* BeIBr (Pna2$_1$, #33): HSE06+D3 frequency ω of the mode with the highest IR intensity at the HSE06 level 430 cm^-1, maximum IR mode intensity calculated with HSE06 475 km/mol per formula unit, ΣI_IR/V (all modes, HSE06) 10.97 km/mol per Å³, fraction of the total IR intensity in the strongest line (HSE06) 49 %, maximum phonon frequency ω$_{max}$ at Γ (HSE06, no NAC) 580 cm^-1
* FeRb$_2$GeO$_4$ (I$\bar{4}$, #82): DFT-HSE06 frequency ω of the mode with the highest IR intensity at the HSE06 level 708 cm^-1, maximum IR mode intensity calculated with HSE06 1419 km/mol per formula unit, ΣI_IR/V (all modes, HSE06) 31.33 km/mol per Å³, fraction of the total IR intensity in the strongest line (HSE06) 34 %, maximum phonon frequency ω$_{max}$ at Γ (HSE06, no NAC) 790 cm^-1
* ZnMgBaP$_2$ (P3m1, #156): DFT-HSE06 (remark: with a line 80% as strong at 319 cm⁻¹) frequency ω of the mode with the highest IR intensity at the HSE06 level 212 cm^-1
* Be3I4Br2 (Pna21): HSE06+D3 (remark: with a line 81% as strong at 381 cm⁻¹) frequency ω of the mode with the highest IR intensity at the HSE06 level 427 cm^-1
* MgAg$_2$GeS$_4$ (I$\bar{4}$, #82): DFT-HSE06 (remark: with a line 96% as strong at 383 cm⁻¹) frequency ω of the mode with the highest IR intensity at the HSE06 level 332 cm^-1
* SrMgZnP2 (P3m1): DFT-HSE06 (remark: with a line 82% as strong at 337 cm⁻¹) frequency ω of the mode with the highest IR intensity at the HSE06 level 228 cm^-1
* InSI (Pbca): HSE06+D3 (remark: relaxed again to a c axis 12% shorter than its try's) frequency ω of the mode with the highest IR intensity at the HSE06 level 282 cm^-1, maximum IR mode intensity calculated with HSE06 207 km/mol per formula unit, ΣI_IR/V (all modes, HSE06) 6.18 km/mol per Å³, fraction of the total IR intensity in the strongest line (HSE06) 34 %, maximum phonon frequency ω$_{max}$ at Γ (HSE06, no NAC) 341 cm^-1